| formula | symmetry | case | functional | remark | result | lab value |
|---|---|---|---|---|---|---|
| orthorhombic Ca₇N₆Si | Pbcn, orthorhombic | start: r²SCAN | G0W0 from r2SCAN | - | lowest direct E_g^QP (G0W0 from r2SCAN) 3.15 eV; offset of the smallest direct gap above the band gap in G0W0 starting from r2SCAN 0.00 eV | - |
| orthorhombic C₄PtTh₆ | Cmcm, orthorhombic | - | Boltzmann equation in r2SCAN+rVV10 | without scattering by electrons; metallic, and in good metals electrons carry most of the heat; the lattice part leaves out scattering by electrons, so may be too high | ratio of maximum to minimum directional lattice thermal conductivity at 300 K from the Boltzmann transport equation with the r2SCAN functional 2.05; 300 K lattice thermal conductivity (LTC) in the lowest-κ direction from r2SCAN Boltzmann transport calculations 2.28 W m-1 K-1; direction-averaged lattice thermal conductivity κ_L at 300 K from dispersion-corrected r2SCAN 3.2 W m-1 K-1 | - |
| 1T-WS2 | P-3m1 | - | vdW-DF3-opt2 | - | net spin moment 0.0 Bohr magnetons per atom | - |
| orthorhombic Ga₉Lu₃Pt₂ | Imm2, orthorhombic | - | r2SCAN | - | E_f -0.7 eV/atom | - |
| Na3OI | Pm-3m | - | r2SCAN | - | lattice thermal conductivity κ_a at 300 K from r2SCAN BTE calculations 2.33 W m-1 K-1; phonon thermal conductivity along b at 300 K from r²SCAN Boltzmann transport calculations 2.33 W m-1 K-1; κ_L,c(300 K) from DFT (r2SCAN) + phonon BTE 2.33 W m-1 K-1; Λ_50 at 300 K (phonon BTE, r2SCAN) 9.0 nm; direction-averaged phonon thermal conductivity of the isotopically pure crystal at 300 K from the Boltzmann transport equation with r2SCAN 2.33 W m-1 K-1; four-phonon contribution to the total scattering rate of heat-carrying phonons at 300 K (BTE, r2SCAN) 16.2 % | - |
| triclinic O₁₂Y₄Zr₃ | P1̄, triclinic | temperature: 300, grain: 20, mass of: Y, mass: 45.0 | Boltzmann equation in r2SCAN, with Y's mass set to 45 | - | orientation-averaged phonon thermal conductivity at 300 K from the Boltzmann transport equation using r²SCAN and a modified mass for one element 6.38 W m-1 K-1; maximum directional κ_L at 300 K from the r2SCAN phonon Boltzmann transport equation with one element's mass modified 7.65 W m-1 K-1; lattice thermal conductivity along the least conductive direction at 300 K (BTE, r2SCAN, one element's atomic mass modified) 5.41 W m-1 K-1; ratio of maximum to minimum directional lattice thermal conductivity at 300 K from the Boltzmann transport equation with r2SCAN and an altered atomic mass for one element 1.41; mean phonon thermal conductivity of the isotopically pure crystal at 300 K from the Boltzmann transport equation in r2SCAN, with the mass of one element altered 6.42 W m-1 K-1; average phonon linewidth-to-frequency ratio at 300 K from the r2SCAN Boltzmann transport equation with the mass of one element modified 1.86 % | - |
| orthorhombic CdMg₂Se₅Zn₂ | Imm2, orthorhombic | - | Boltzmann equation in r2SCAN | - | wave-like tunneling fraction of the lattice thermal conductivity at 300 K from the Boltzmann transport equation with r2SCAN 2.00 %; ratio of maximum to minimum directional lattice thermal conductivity at 300 K from the Boltzmann transport equation with the r2SCAN functional 1.59; 300 K lattice thermal conductivity (LTC) in the lowest-κ direction from r2SCAN Boltzmann transport calculations 5.21 W m-1 K-1; mean relative phonon linewidth at 300 K (BTE, r2SCAN) 1.10 %; r²SCAN-calculated mean κ_ph at 300 K 6.8 W m-1 K-1 | - |
| Ge2Te3 | C2/m | temperature: 300 | Boltzmann equation in r2SCAN+rVV10 | - | lattice thermal conductivity (κ_xx + κ_yy + κ_zz)/3 at 300 K (r2SCAN, BTE) 0.56 W m-1 K-1; 300 K lattice thermal conductivity (LTC) in the lowest-κ direction from r2SCAN Boltzmann transport calculations 0.33 W m-1 K-1; ratio of the largest to the smallest principal lattice thermal conductivity at 300 K in r2SCAN with van der Waals interactions 2.03; mean relative phonon linewidth at 300 K (dispersion-corrected r2SCAN) 2.8 %; wave-like tunneling fraction of the lattice thermal conductivity at 300 K from the Boltzmann transport equation with r2SCAN 12.54 % | - |
| monoclinic O₄TaZr | P2₁/c, monoclinic | - | r2SCAN+rVV10 | the magnetic order is undecided | net spin moment 0.1 Bohr magnetons per atom | - |
| CuHg2Te3 | Imm2 | - | r2SCAN+rVV10 | - | net spin moment 0.0 Bohr magnetons per atom | - |
| monoclinic O₇Sc₂Ti₂ | C2/m, monoclinic | gap: HSE06, wavelength: 589, thickness: 500 | r2SCAN with independent particles and HSE06's gap, at 589 nm | - | real part of the refractive index at 589 nm (provided the direct gap exceeds the photon energy) 2.03; birefringence at 589 nm (if below the direct band gap) 0.073 | - |
| orthorhombic In₅Pd₂Sc₄ | Pbam, orthorhombic | - | r2SCAN | - | V/N 21 Å³/atom | - |
| cubic NSnY₃ | Pm3̄m, cubic | - | r2SCAN, from the Fermi surface | - | mean plasma frequency 4.17 eV | - |
| hexagonal GaSnTi₄ | P6̄m2, hexagonal | - | PBEsol | - | bulk elastic modulus 127 GPa | - |
| orthorhombic AlTa | Cmmm, orthorhombic | (110) surface | r2SCAN | - | vacuum work function 3.8 eV | - |
| tetragonal As₂Mg | I4₁22, tetragonal | - | r2SCAN | - | maximum directional lattice thermal conductivity at 300 K from the Boltzmann transport equation with r2SCAN 9.18 W m-1 K-1 | - |
| monoclinic zirconium nitride fluoride | P2₁/c, monoclinic | - | Boltzmann equation in r2SCAN | - | wave-like tunneling fraction of the lattice thermal conductivity at 300 K from the Boltzmann transport equation with r2SCAN 6.93 %; ratio of maximum to minimum directional lattice thermal conductivity at 300 K from the Boltzmann transport equation with the r2SCAN functional 2.02; 300 K lattice thermal conductivity (LTC) in the lowest-κ direction from r2SCAN Boltzmann transport calculations 4.56 W m-1 K-1; mean relative phonon linewidth at 300 K (BTE, r2SCAN) 2.22 %; lattice thermal conductivity (κ_xx + κ_yy + κ_zz)/3 at 300 K (r2SCAN, BTE) 7.06 W m-1 K-1; isotropically averaged lattice contribution to the thermal conductivity for a crystallite size of 20 nm at 300 K (DFT, r2SCAN) 4.41 W m-1 K-1 | - |
| hexagonal LaPtSn | P6̄2m, hexagonal | - | PBEsol | - | E_f -1.1 eV/atom | - |
| orthorhombic zinc chromate(VI) | Cmcm, orthorhombic | (011) surface, no spin | r2SCAN+rVV10 | - | γ_surf 0.6 J/m² | - |
| Zr3N4 | Pnma | - | r2SCAN with independent particles and HSE06's gap, at long wavelengths | - | IPA birefringence Δn(0) in the static limit 0.147; static refractive index in the independent-particle approximation 2.97 | Zr3N4 (phase not stated): refractive index 3.2 |
| monoclinic Mg₂Rb₂Te₃ | C2/c, monoclinic | - | r2SCAN+rVV10 | - | shear elastic modulus 12 GPa; Young's modulus E 30 GPa | - |
| monoclinic HP₂ | C2/m, monoclinic | - | DD-r2SCANH | - | computed energy band gap 2.6 eV | - |
| rhombohedral IGZO | R3m, rhombohedral | - | AMSET without the carriers' screening of phonons (r2SCAN's bands fitted to HSE06's, with spin-orbit coupling) | - | AMSET-calculated hole mobility μ_h at 300 K 7 cm² V⁻¹ s⁻¹; Seebeck coefficient calculated with AMSET at 300 K and a hole concentration of 10¹⁹ cm⁻³ 437 μV K⁻¹; AMSET hole mobility along the second-best axis at 300 K 11 cm² V⁻¹ s⁻¹; polar optical phonon scattering rate of holes in the pure crystal at 300 K 75.6 per ps; ratio of POP to total scattering rate for holes in the pristine crystal at T = 300 K 81 %; p-type conductivity at p = 10¹⁹ cm⁻³ and 300 K (AMSET) 7 S/cm | - |
| Bi2O2(SO3) | P1 | - | r2SCANh | - | computed energy band gap 3.2 eV | - |
| rhombohedral Ge₃Ni₂O₈ | R3̄m, rhombohedral | - | r2SCAN+U | - | computed energy band gap 3.5 eV | - |
| LaAgCdAs2 | P3m1 | - | r2SCAN+rVV10 | - | net spin moment 0.0 Bohr magnetons per atom | - |
| triclinic Cu₆Li₅O₂₈P₈ | P1̄, triclinic | - | r2SCAN+U | the magnetic order is undecided | net spin moment 0.1 Bohr magnetons per atom | - |
| monoclinic O₇Si₂Ti₂ | C2/m, monoclinic | - | r2SCANh | - | net spin moment 0.0 Bohr magnetons per atom | - |
| orthorhombic BaN₈OSi₆ | Imm2, orthorhombic | - | Meep, on r2SCAN with the gap of HSE06 | - | WGP extinction ratio at 193 nm 10.2 dB; optical transmission through the wire-grid polarizer (WGP) at 193 nm 48 % | - |
| monoclinic KVO₂(SO₄)·H₂O | P2₁/c, monoclinic | - | HSE06 | - | computed energy band gap 4.8 eV | - |
| Pd3Zn4 | Immm | - | r2SCAN | - | bulk elastic modulus 150 GPa | - |
| tetragonal lithium selenogallate | I4̄2d, tetragonal | carriers: holes, per-atom: 0.1 | PBEsol | - | SC transition temperature (hole-doped, 0.1 h⁺/atom) 4.1 K; superconducting T_c from an anisotropic calculation at a hole concentration of 0.1 per atom 4.5 K; electron-phonon coupling strength at a hole concentration of 0.1 per atom 0.94; logarithmic average phonon frequency ω_log at 0.1 holes per atom 5.9 meV | - |